First-principles data

Calculations on Ba2RhInN (P4/mmm) with r2SCAN+rVV10 yield an Im ε_inter at ħω = 3 eV of 6.2 and an Im ε_inter at ħω = 5 eV of 4.1. Calculations on Sn2Ni2Sr (P4/nmm) with r2SCAN yield an Im ε_inter at ħω = 3 eV of 6.9 and an Im ε_inter at ħω = 5 eV of 5.8. Calculations on Au4Pd3Hf2 (C2/m) with r2SCAN yield an Im ε_inter at ħω = 3 eV of 18 and an Im ε_inter at ħω = 5 eV of 9.6. Calculations on La5Si3P (P6_3/mcm) with r2SCAN yield an Im ε_inter at ħω = 3 eV of 13 and an Im ε_inter at ħω = 5 eV of 9.9.